DFT results

## clean Ru(0001), C atom (in C14H18Ru; bonded to 3 H and C; one of 2 alike) of reacted Ru(EtCp)2 (rearranged), at a coverage of 0.99/nm²
r²SCAN ΔSCF on r²SCAN+rVV10 geometries results
remark: not checked against measurements; other products may be lower; the hole is probably overscreened in this small cell; a charge-transfer final state, so the main line may lie higher
core-level C 1s binding-energy shift (relative to C bonded to 3 H and C in gaseous Ru(EtCp)2, after adding the adsorbate-free surface's work function): 0.17 eV
final-state (screening) part of the C 1s shift (relative to C bonded to 3 H and C in gaseous Ru(EtCp)2, after adding the adsorbate-free surface's work function): -1.31 eV